Computed values

PdSnSe3 (space group C2/m)
functional: r2SCAN+rVV10
net spin moment: 0.00 μB per atom

half-Heusler LiMgBi
functional: r²SCAN
average volume per atom: 25.9 Å³ per atom

Cu₂ZnGeSe₂S₂ (space group Pmn2₁)
functional: r2SCANh, of the electrons alone, at long wavelengths
birefringence: 0.055
real part of the refractive index: 2.730

CdCN2 (space group R-3m)
functional: HSE06
calculated smallest valence-to-conduction band separation at the same k-point: 3.70 eV